- Si, substitutional As impurity neighboring N at an interstitial site, minimum-energy configuration at every charge state: hybrid DFT (HSE06) (remark: the pair may not be bound) hydrostatic strain-induced shift in formation energy for charge state q = +2 at ΔV/V = -1.5%, with E_F at the valence band maximum 77 meV, hydrostatic strain-induced shift in formation energy for charge state q = +2 at ΔV/V = +1.5%, with E_F at the valence band maximum -75 meV, change in defect formation energy at -2% biaxial strain in the (001) plane, most favorable orientation, charge state +2, Fermi level at the VBM -52 meV, change in defect formation energy at +2% biaxial strain in the (001) plane, most favorable orientation, charge state +2, Fermi level at the VBM 11 meV, strain-induced shift in formation energy for the lowest-energy defect orientation, uniaxial stress along [110], -1% strain, q = +2, E_F = E_VBM 13 meV, strain-induced shift in formation energy for the lowest-energy defect orientation, uniaxial stress along [110], +1% strain, q = +2, E_F = E_VBM -7 meV
- 4H-SiC [P6_3mc], substitutional In impurity at the Si site, minimum-energy configuration at every charge state: hybrid DFT (HSE06) (remark: not checked against measurements) hydrostatic strain-induced shift in formation energy for charge state q = -1 at ΔV/V = -1.5%, with E_F at the valence band maximum 234 meV, hydrostatic strain-induced shift in formation energy for charge state q = -1 at ΔV/V = +1.5%, with E_F at the valence band maximum -228 meV, ΔE_form (-2% biaxial strain, (001) plane, q = -1, E_F at VBM) 487 meV, ΔE_form (+2% biaxial strain, (001) plane, q = -1, E_F at VBM) -637 meV, strain-induced shift in formation energy for the lowest-energy defect orientation, uniaxial stress along [100], -1% strain, q = -1, E_F = E_VBM 42 meV, strain-induced shift in formation energy for the lowest-energy defect orientation, uniaxial stress along [100], +1% strain, q = -1, E_F = E_VBM -147 meV
- AlN, substitutional B impurity at the Al site neighboring a vacancy on the Al sublattice, minimum-energy configuration at every charge state: hybrid DFT (HSE06) (remark: not checked against measurements) hydrostatic strain-induced shift in formation energy for charge state q = -2 at ΔV/V = -1.5%, with E_F at the valence band maximum -103 meV, hydrostatic strain-induced shift in formation energy for charge state q = -2 at ΔV/V = +1.5%, with E_F at the valence band maximum 82 meV, ΔE_form (-2% biaxial strain, (001) plane, q = -2, E_F at VBM) 184 meV, ΔE_form (+2% biaxial strain, (001) plane, q = -2, E_F at VBM) -385 meV, strain-induced shift in formation energy for the lowest-energy defect orientation, uniaxial stress along [100], -1% strain, q = -2, E_F = E_VBM 30 meV, strain-induced shift in formation energy for the lowest-energy defect orientation, uniaxial stress along [100], +1% strain, q = -2, E_F = E_VBM -94 meV
- HfO2 [Pca21], vacancy of O, in its lowest form at each charge: hybrid DFT (HSE06) (remark: not checked against measurements) hydrostatic strain-induced shift in formation energy for charge state q = 0 at ΔV/V = -1.5% -46 meV, hydrostatic strain-induced shift in formation energy for charge state q = 0 at ΔV/V = +1.5% 38 meV, strain-induced shift in formation energy under -2% in-plane biaxial strain on (001), charge state q = 0 -55 meV, strain-induced shift in formation energy under +2% in-plane biaxial strain on (001), charge state q = 0 3 meV, formation energy relative to the unstrained crystal at -1% strain under [100] uniaxial stress, defect charge 0 -10 meV, formation energy relative to the unstrained crystal at +1% strain under [100] uniaxial stress, defect charge 0 4 meV